Q: What does PBEsol give for Hg2Zn2S3Se in #156 (lattice fixed to that of Cd2Zn2S3Se)?
A: The mean NN distance is 2.401 Å and the ⟨d⟩ from the Hg site to its 4 NNs is 2.551 Å.

Task: estimate the PBE result for a 2D sheet of SnMoSe4 (lattice fixed to that of SnMoS4).
Answer: mean NN distance 2.573 Å, distance between the outermost atomic planes 3.420 Å and ⟨d⟩ from the Se site to its 3 NNs 2.646 Å